CHGNet 0.3.0 (machine-learned potential) run on Bi3SbPO4Cl (Cm), +2.4% biaxial strain in the (001) plane finished: E_strain = 5.014 meV/atom, mean in-plane stress σ∥ (positive = tensile) = 1.338 GPa
r²SCAN run on SnGeSb2Te5 (Cm), +1% uniaxial strain along [001] finished: E_strain = 0.307 meV/atom, stress along the uniaxial loading direction (positive for tension) = 0.330 GPa